DFT results

r²SCAN+rVV10 gives C2H3N3O4SZn (No. 2) a shear modulus of 12.4 GPa, a Young's modulus of 32.6 GPa, a Poisson ratio of 0.31, a density of 2.62 g/cm³, a hydrostatic bulk modulus of 25.7 GPa and a universal anisotropy index of 4.6.